FeCo3Al2 [P4/mmm]
functional: GGA-PBEsol
density of states within about 0.4 eV of the Fermi energy: 0.508 states/eV per atom
spin polarisation near the Fermi level: -11.20 %
maximum local spin moment: 2.765 μ_B

CaPd2SnSi [I4mm]
functional: GGA-PBEsol
density of states within about 0.4 eV of the Fermi energy: 0.507 states/eV per atom
highest Γ-point phonon frequency of the simulation cell: 324.5 1/cm

MnCu₄ZnAl₂ [#123]
functional: MS0
density of states within about 0.4 eV of the Fermi energy: 0.332 states/eV per atom
spin polarisation near the Fermi level: -21.71 %
maximum local spin moment: 3.676 μ_B

ZnRuPt₃ [#13], superlattice period 2 + 2
functional: GGA-PBEsol
density of states within about 0.4 eV of the Fermi energy: 1.002 states/eV per atom